Calculated properties

At the r2SCAN+SOC level, CaNi4Si6 (I-42m) shows a density of states within about 0.4 eV of the Fermi level of 0.322 states/eV per atom.
At the WC level, a B-for-C substitution (BC) (next to 3 Hf and 3 Nb) in Hf2Nb2Ti3C7 (R-3m) (4.76% B-doped) shows a density of states within about 0.4 eV of the Fermi level of 0.230 states/eV per atom.
According to AM05, neutral antisite Al on the Pd sublattice (AlPd) in Ca2Pt3PdAl4 (P-4m2) (40 atoms/cell) has a density of states within about 0.4 eV of the Fermi level of 0.480 states/eV per atom.
According to HSE06, Hf4Ti4C5 (R3m) (remark: doubtful: the average over energy may be far from the value at the Fermi level itself, and can even change the other way) has a density of states within about 0.4 eV of the Fermi level of 0.326 states/eV per atom.
At the r2SCAN-L level, infinite-layer SrCuO2 (P4/mmm) shows a density of states within about 0.4 eV of the Fermi level of 0.195 states/eV per atom.
At the PBEsol level, Ba3Li2ZnCd3Ga6 (C2) shows a density of states within about 0.4 eV of the Fermi level of 0.550 states/eV per atom and an energy of mixing from BaZnCdGa2 and BaLiCdGa2 in the Imm2 structure of -0.188 meV/atom.
At the r²SCAN level, neutral interstitial F (F_i) in SnTe (P-3m1) (36 atoms/cell) shows a density of states within about 0.4 eV of the Fermi level of 0.159 states/eV per atom.
At the HSE06 level, a Ta-for-Ca substitution (TaCa) (16-fold site) in Ca3Pt2Ga9 (C2/m) (1/6 substitution) shows a density of states within about 0.4 eV of the Fermi level of 0.241 states/eV per atom.
According to PBEsol, a Ni-for-Co substitution (NiCo) in HfFeCo4 (F-43m) (1/16 substitution) has a density of states within about 0.4 eV of the Fermi level of 1.209 states/eV per atom, a spin polarisation near the Fermi level of -60.01 %, a net spin moment of the cell of 28.89 μB and a largest spin moment on one atom of 2.775 μB.
At the HSE06+D3(BJ) level, Ga substituting for Zr in 1T-ZrTe2 (P-3m1) (25% Ga) shows a density of states within about 0.4 eV of the Fermi level of 0.336 states/eV per atom.
At the HSE06 level, neutral interstitial He (He_i) in CoNi2Ga6 (P-3m1) (36 atoms/cell) (remark: doubtful: the cell's symmetry or starting geometry may have kept it from a lower structure) shows a density of states within about 0.4 eV of the Fermi level of 0.332 states/eV per atom.
According to HSE06, neutral antisite La on the Te sublattice (LaTe) (next to 4 Ca and 2 La) in CaLa4Te5 (I4/mmm) (50 atoms/cell) has a density of states within about 0.4 eV of the Fermi level of 0.482 states/eV per atom.
According to HSEsol, a Sn-for-Al substitution (SnAl) in Ag5Al (Cm) (1/6 substitution) has a density of states within about 0.4 eV of the Fermi level of 0.223 states/eV per atom.
According to r²SCAN, Cd substituting for Ga in Ir2ZnGa (Fm-3m) (1 in 8) has a density of states within about 0.4 eV of the Fermi level of 0.311 states/eV per atom.
At the r²SCAN level, a neutral Ag vacancy in AuAg2 (I4/mmm) (27-atom cell) shows a density of states within about 0.4 eV of the Fermi level of 0.251 states/eV per atom.
According to WC, CsNaCd2Sb2 (C2/m) has a density of states within about 0.4 eV of the Fermi level of 0.173 states/eV per atom.